Computed values

compound; functional; remark; result
dissociative electron attachment to gas-phase CoCl2(NH3) producing CoCl2⁻ and NH3; B2GP-PLYP-D3(BJ)//ωB97X-D3(BJ); "not checked against measurements; spin-contaminated"; thermodynamic energy threshold E_thr at 0 K -1.60 eV
platinum incorporated at one Al lattice site 4.7 Å beneath the Al-terminated (001) surface of CuAl2 (θ); BEEF-vdW on rescaled rev-vdW-DF2 geometries; the same calculation in rev-vdW-DF2 missed its lab check on pure metals; ΔE_sub (Pt from Pt(s), Al to Al(s)) -1.02 eV